When one impact of a neutral 5 eV Cl atom on bare (0001) surface of β-Si3N4 in a reconstructed form (normal incidence, aimed 0.1 Å from the highest Si atom, along a line passing 0.10 Å from Si 0.6 Å below the top and 1.66 Å from N at the top, slab at 0 K, depths measured down from the host's highest atom, negative above it) is calculated with r²SCAN molecular dynamics (remark: one trajectory, not a mean), the kinetic energy (KE) of the substrate atoms at a simulation time of 1.3 fs is 0.00 eV, the kinetic energy (KE) of the substrate atoms at a simulation time of 13 fs is 0.02 eV, the kinetic energy (KE) of the substrate atoms at a simulation time of 24.4 fs is 0.10 eV, the kinetic energy (KE) of the substrate atoms at a simulation time of 36 fs is 0.39 eV, the kinetic energy (KE) of the substrate atoms at a simulation time of 40.4 fs is 1.16 eV and the kinetic energy (KE) of the substrate atoms at a simulation time of 76.9 fs is 2.49 eV.

We ran r²SCAN molecular dynamics on one impact of a neutral 25 eV Ar atom on Si(110), with one H on each top Si atom (incident along the normal, on a line that passes 1.30 Å from H 1.2 Å above the top and 1.31 Å from Si at the top, slab at 0 K, depths below the host's highest atom, negative above it) (remark: one trajectory, not a mean) and found that its kinetic energy (KE) of the substrate atoms at a simulation time of 42.4 fs is 4.77 eV, its kinetic energy (KE) of the substrate atoms at a simulation time of 50.9 fs is 4.90 eV, its kinetic energy (KE) of the substrate atoms at a simulation time of 61.2 fs is 6.21 eV, its kinetic energy (KE) of the substrate atoms at a simulation time of 102.8 fs is 6.06 eV, its kinetic energy (KE) of the substrate atoms at a simulation time of 207.5 fs is 6.21 eV and its kinetic energy (KE) of the substrate atoms at a simulation time of 304.3 fs is 7.92 eV.

When one impact of a neutral 50 eV Kr atom on fluorinated monoclinic HfO2(-111), with 18.3 F per nm² (incident along the normal, aimed at a point 0.1 Å from the highest Hf atom, on a line that passes 0.54 Å from F 1.8 Å above the top and 0.10 Å from Hf at the top, slab at 0 K, depths below the host's highest atom, negative above it) is calculated with r²SCAN molecular dynamics (remark: one trajectory, not a mean), the kinetic energy (KE) of the substrate atoms at a simulation time of 43.8 fs is 25.11 eV, the kinetic energy (KE) of the substrate atoms at a simulation time of 55 fs is 29.60 eV, the kinetic energy (KE) of the substrate atoms at a simulation time of 102.1 fs is 18.25 eV, the kinetic energy (KE) of the substrate atoms at a simulation time of 125.1 fs is 16.24 eV, the kinetic energy (KE) of the substrate atoms at a simulation time of 144.7 fs is 14.94 eV and the kinetic energy (KE) of the substrate atoms at a simulation time of 186 fs is 12.54 eV.

When one impact of a neutral 25 eV Ar atom on HF-dosed α-quartz SiO2(0001) (9.7 geminal silanols nm⁻², 2.8 HF nm⁻²) (θ = 0°, aim point 0.1 Å from the topmost Si atom, impact parameters 1.57 Å to H at 1.6 Å above the top and 1.78 Å to O at 1.6 Å above the top, T = 0 K, depth positive below the host's topmost atom and negative above) is calculated with r²SCAN molecular dynamics (remark: the total energy wasn't well conserved; one trajectory, not a mean), the kinetic energy (KE) of the substrate atoms at a simulation time of 1.2 fs is 0.00 eV, the kinetic energy (KE) of the substrate atoms at a simulation time of 7.1 fs is 0.00 eV, the kinetic energy (KE) of the substrate atoms at a simulation time of 13 fs is 0.02 eV, the kinetic energy (KE) of the substrate atoms at a simulation time of 19 fs is 0.33 eV, the kinetic energy (KE) of the substrate atoms at a simulation time of 25.2 fs is 1.40 eV and the kinetic energy (KE) of the substrate atoms at a simulation time of 31.6 fs is 2.46 eV.